Task: estimate the PBEsol result for the Cu_Ni defect (site 6 of 6) in monoclinic Ni3PtGe2Si2 (Pm, no. 6) (16.7% Cu-doped).
Answer: density of states within about 0.4 eV of the Fermi energy 0.327 states/eV per atom

Task: estimate the SevenNet-l3i5+D3(BJ) (machine-learned potential) result for monoclinic Mg2BrCl3 (C2/m, no. 12).
Answer: V/N 23.5 Å3/atom